DFT results

crystal & symmetry & case & method & result \\
\hline
CdSn5S6 & Pm & -1.5% biaxial strain in the (010) plane & r2SCAN+rVV10 & longest S–neighbour distance in the first coordination sphere 3.167 Å; lattice strain Δd/d0 of the (010) planes 0.864 % \\
ordered CdSe0.75S0.25 & P-43m & - & CHGNet 0.3.0 (machine-learned potential) & V/N 29.0 Å³ per atom \\
Ta5Ge3 & I4/mcm & +1.2% biaxial strain in the (001) plane & PET-MAD-S 1.6 (machine-learned potential) & ΔE vs. the undeformed cell 5.145 meV/atom; mean in-plane stress σ∥ (positive = tensile) 4.150 GPa \\
Ba4AuCrO6 & Cmcm & - & DFT-r2SCAN & net magnetization 0.00 μ_B/atom \\